Simulation summary

- clean α-Al2O3(1-102) surface, ordered monolayer of the phosphonic acid C12H27O3P (R-PO(OH)2 → RPO3H* + H*, R = dodecyl, H* on a surface anion), 4.11 molecules per nm², 1 per cell: r2SCAN+rVV10 on rev-vdW-DF2 geometries (remark: not checked against measurements) grafting energy per molecule from the vapour onto the ungrafted surface (favourable when negative) -5.31 eV
- clean Ir(111), ordered monolayer of the sulfonic acid C12H26O3S (R-SO3H → RSO3* + ½ H2, R = dodecyl), 4.49 molecules per nm², 2 per cell: optB88-vdW on rev-vdW-DF2 geometries (remark: not checked against measurements; a thicker slab probably binds a little more strongly) grafting energy per molecule from the vapour onto the ungrafted surface (favourable when negative) -2.37 eV
- bare Pt(111), ordered monolayer of the carboxylic acid C19H38O2 (R-COOH → RCOO* + ½ H2, R = octadecyl), 5 molecules per nm², 1 per cell: BEEF-vdW on rev-vdW-DF2 geometries (remark: not checked against measurements) grafting energy per molecule from the vapour onto the ungrafted surface (favourable when negative) -0.85 eV, surface work function prior to functionalisation 5.92 eV
- bare Ga2O3(010) in its β phase, ordered monolayer of the carboxylic acid C13H26O2 (R-COOH → RCOO* + H*, R = dodecyl, H* on a surface anion), 1.46 molecules per nm², 1 per cell: r2SCAN+rVV10 on rev-vdW-DF2 geometries (remark: not checked against measurements; the uncoated surface has a lower, rebuilt form) grafting energy per molecule from the vapour onto the ungrafted surface (favourable when negative) -4.51 eV
- clean rutile TiO2 (110) surface, ordered monolayer of the thiol C6HF5S (R-SH → RS* + H*, R = pentafluorophenyl, H* on a surface anion), 2.61 molecules per nm², 1 per cell: rev-vdW-DF2 (remark: not checked against measurements; sensitive to the slab's thickness) grafting energy per molecule from the vapour onto the ungrafted surface (favourable when negative) -1.07 eV, area-normalised energy of reaction between the uncoated substrate and the vapour (negative when exothermic) -2.8 eV/nm²
- clean Rh(111), ordered monolayer of the phosphonic acid C6H6F9O3P (R-PO(OH)2 → RPO3H* + ½ H2, R = 1H,1H,2H,2H-perfluorohexyl), 3.22 molecules per nm², 2 per cell: optB88-vdW on rev-vdW-DF2 geometries (remark: not checked against measurements) grafting energy per molecule from the vapour onto the ungrafted surface (favourable when negative) -2.16 eV
- bare (110)-oriented NiAl surface, ordered monolayer of the thiol C11H22S (R-SH → RS* + ½ H2, R = undec-10-enyl), 4.33 molecules per nm², 1 per cell: r2SCAN+rVV10 on rev-vdW-DF2 geometries (remark: not checked against measurements) grafting energy per molecule from the vapour onto the ungrafted surface (favourable when negative) -2.01 eV, surface work function prior to functionalisation 4.90 eV
- clean Au(111), ordered monolayer of the alcohol C8H18O (R-OH → RO* + ½ H2, R = octyl), 4.58 molecules per nm², 1 per cell: r2SCAN+rVV10 on rev-vdW-DF2 geometries (remark: not checked against measurements; without the herringbone reconstruction) grafting energy per molecule from the vapour onto the ungrafted surface (favourable when negative) 0.19 eV, surface work function prior to functionalisation 5.25 eV
- Ge(111) with a full monolayer of atomic H in atop positions, ordered monolayer of the alkyne C14H26 (Ge-H* + R-C≡CH → Ge-CH=CHR*, R = dodecyl), 4.81 molecules per nm², 2 per cell: BEEF-vdW on rev-vdW-DF2 geometries (remark: not checked against measurements) grafting energy per molecule from the vapour onto the ungrafted surface (favourable when negative) -2.49 eV
- clean wurtzite ZnO(10-10), ordered monolayer of the phosphonic acid C11H25O4P (R-PO(OH)2 → RPO3H* + H*, R = 11-hydroxyundecyl, H* on a surface anion), 2.98 molecules per nm², 1 per cell: optB88-vdW on rev-vdW-DF2 geometries (remark: not checked against measurements) grafting energy per molecule from the vapour onto the ungrafted surface (favourable when negative) -4.50 eV
- bare MgO(100), ordered monolayer of the sulfonic acid C18H38O3S (R-SO3H → RSO3* + H*, R = octadecyl, H* on a surface anion), 4.55 molecules per nm², 2 per cell: BEEF-vdW on rev-vdW-DF2 geometries (remark: not checked against measurements) grafting energy per molecule from the vapour onto the ungrafted surface (favourable when negative) -2.74 eV
- bare Cu(110), ordered monolayer of the amine C10H6F17N (R-NH2 → RNH2*, R = 1H,1H,2H,2H-perfluorodecyl), 3.19 molecules per nm², 2 per cell: optB88-vdW on rev-vdW-DF2 geometries (remark: not checked against measurements; a thicker slab binds a little more weakly) grafting energy per molecule from the vapour onto the ungrafted surface (favourable when negative) -2.02 eV
- clean Al(111), ordered monolayer of the thiol C2H6S (R-SH → RS* + ½ H2, R = ethyl), 4.84 molecules per nm², 1 per cell: optB88-vdW on rev-vdW-DF2 geometries (remark: not checked against measurements; a thicker slab binds a little more weakly) grafting energy per molecule from the vapour onto the ungrafted surface (favourable when negative) -1.36 eV
- clean Ta(110), ordered monolayer of the amine C4H11N (R-NH2 → RNH2*, R = butyl), 4.35 molecules per nm², 1 per cell: optB88-vdW on rev-vdW-DF2 geometries (remark: not checked against measurements) grafting energy per molecule from the vapour onto the ungrafted surface (favourable when negative) -1.39 eV
- clean Re(0001), ordered monolayer of the amine C18H39N (R-NH2 → RNH2*, R = octadecyl), 3.81 molecules per nm², 1 per cell: BEEF-vdW on rev-vdW-DF2 geometries (remark: not checked against measurements) grafting energy per molecule from the vapour onto the ungrafted surface (favourable when negative) -1.87 eV, surface work function prior to functionalisation 5.23 eV
- bare TiC(100), ordered monolayer of the thiol C12H26S (R-SH → RS* + ½ H2, R = dodecyl), 5.36 molecules per nm², 1 per cell: BEEF-vdW on rev-vdW-DF2 geometries (remark: not checked against measurements) grafting energy per molecule from the vapour onto the ungrafted surface (favourable when negative) -0.96 eV, surface work function prior to functionalisation 4.64 eV